First-principles data

* ordered Hg0.4Cd0.6Te0.2Se0.8 (#44): r2SCAN+rVV10 bulk modulus K 50 GPa
* Pt4Zn3Al(001) surface (#139): r2SCAN surface energy σ 1.61 J/m^2
* Cd3BeTe4 (#121): HSE06+D3 theoretical electronic band gap 2.21 eV
* hexagonal Gd2O3 (P-3m1): r2SCAN ΔH_f -3.69 eV/atom [measured: Gd2O3 (phase not stated): formation enthalpy = -3.7635 eV/atom (from heat of combustion of Gd metal, per Gd atom)]
* BaMg6O(PO4)4 (#166): TASK theoretical smallest vertical gap minus fundamental gap at the TASK level 0.09 eV
* GaTi4N3 (P63/mmc), (10-10) surface: r2SCAN r2SCAN E_ads(H2, molecular) -0.24 eV
* olivine-type LiCdAsO4: HSE06 theoretical smallest direct gap 4.29 eV, theoretical SOC-corrected band gap 4.28 eV
* Cd2ZnTe3 (#9), N_{Te} center: the study of a defect (r2SCAN+rVV10, against HSE06's band edges) defect formation enthalpy at mid-gap E_F under the growth conditions most favourable to the defect 2.32 eV, ΔH_f of the defect at E_F = E_VBM + E_g/2 on its energetically preferred site, in its most favorable growth limit 2.32 eV
* Hf2ZrP (#63): r2SCAN calculated density 10.26 g/cc, decomposition energy (negative if stable) 2 meV/atom, cohesive energy of the solid 6.34 eV/atom, DOS at the Fermi level 0.61 per eV per atom
* TiNi6Zn5(001) surface (#10), spin-restricted: r2SCAN surface energy σ 1.59 J/m^2
* AlSn15O32 (#69): PBEsol ΔH_f -1.75 eV/atom
* Mg2HfIr3(110) surface (#65): r2SCAN work function φ 4.02 eV
* Cs3TiTe3 (#12): r2SCAN+rVV10 maximum local magnetic moment 0.45 μ_B, spontaneous magnetization 0.00 T, energy of the lowest non-ferromagnetic order relative to the ferromagnetic state -26 meV per magnetic atom
* Fe2Co3 (#139): r2SCAN calculated density 8.48 g/cc, decomposition energy (negative if stable) 0 meV/atom, cohesive energy of the solid 4.88 eV/atom, DOS at the Fermi level 0.42 per eV per atom
* HfBi (#63): r2SCAN surface energy for the energetically favored orientation and termination 0.57 J/m^2, work function of the most stable termination of the lowest-energy surface 4.49 eV
* LaPdCu(10-11) surface (#187): RPBE RPBE-calculated hydrogen adsorption energy ΔE_H* -0.405 eV
* ZnBe2Te3 (#9): HSE06 theoretical smallest direct gap 3.15 eV, theoretical SOC-corrected band gap 2.47 eV
* MnFe14Al(100) surface (#65): r2SCAN surface energy σ 2.23 J/m^2
* C2H4O2SeS(010) surface (#7): r2SCAN+rVV10 surface energy σ 0.18 J/m^2
* orthorhombic SrSnO3 (#62): G₀W₀@r2SCAN (with r2SCAN's spin-orbit coupling added) theoretical minimum direct band gap (G0W0+SOC) 4.27 eV, theoretical G0W0+SOC direct–fundamental gap difference 0.06 eV
* Zr5C4 (#2): r2SCAN total magnetic moment per atom 0.00 μB per atom
* NiPdSi2(110) surface (#26): learned potential, on a structure that it relaxed and DFT didn't E_ads of CO (MLIP energy and geometry, no DFT relaxation) -0.62 eV
* Ca3SnSi2O9 (#14): HSE06 cell volume per atom 12.9 Å³/atom
* BeZnSi2P4 (#82): HSE06 theoretical electronic band gap 1.97 eV